Calculated properties

crystal & symmetry & system & method & remark & A$_{iso}$(¹³⁹La) [MHz] & anisotropic ¹³⁹La hyperfine coupling constant b (A∥ = a + 2b) [MHz] \\
\hline
hexagonal La2O3 & P-3m1 & Co on La's site, charge 0, spin 2, about Cs symmetry, nucleus: La with 7 O at 2.37 to 2.83 Å, 3.95 Å from the atom with the most spin, mean of 2 alike & DFT-HSE06 & hardly checked against measurements for such a metal; the isotropic part lacks core polarization & 4.04 & 0.66 \\